Calculated properties

When TiPtAuAg in I-4m2 is calculated with GGA-PBEsol, the directionally averaged resistivity–mean free path product is 22.87 10⁻¹⁶ Ω m², the ρ$_{0λ}$ within the basal plane is 20.12 10⁻¹⁶ Ω m², the ρλ product along [001] is 31.48 10⁻¹⁶ Ω m², the isotropic Poisson ratio (VRH) is 0.368, the aggregate compressional wave velocity V$_{P}$ is 4.262 km s⁻¹ and the S-wave velocity of the polycrystalline material is 1.946 km s⁻¹.